Computed values

Ta4MnSi (space group P4/mcc, tetragonal) by r²SCAN => formation enthalpy -0.2 eV per atom
YbNi2Sn (space group Pm-3m, cubic) by rMS-RPBEl (remark: doubtful: it includes the strain energy of another functional's geometry) => formation enthalpy -0.2 eV per atom